Nb₃Al₂ (201) (space group P4/mbm) / r2SCAN meta-GGA / vacuum work function 4.47 eV
PtTe (0001) (space group R3̄m) / r²SCAN+rVV10 / vacuum work function 4.77 eV
LiSc₄O₅ (310) (space group I4/m) / r2SCAN meta-GGA / vacuum work function 2.62 eV
La₃Pd₄In₇ (201̄) (space group C2/m) / r²SCAN+rVV10 / vacuum work function 3.99 eV